Computed values

hexagonal CuFeSc$_2$O$_5$ (P$\bar{6}$m2, No. 187); r2SCAN+U (remark: or more); largest principal value of the conduction-band effective mass tensor: 50 m_0; hole effective mass in the heaviest direction: 50 m_0